[HSE06 ΔSCF on r²SCAN+rVV10 geometries] OH-terminated m-ZrO2(-111) (4.5 bridging OH nm⁻²), surface Zr atom (bonded to 6 O, and to F of the adsorbate; 1.5 Å below the adsorbate-free surface's top heavy atom; one of 2 alike) beside intact adsorbed WF6, coverage 0.75 × 10¹⁴ cm⁻² (remark: its lab check passed, but had no case like this; a bond of the surface opens; less sure for a transition metal in a compound): ΔBE(Zr 3d5/2) vs. the substrate peak = 0.23 eV